Computed values

SrCF (C2/m) by LDA → computed direct gap Eg,dir 3.551 eV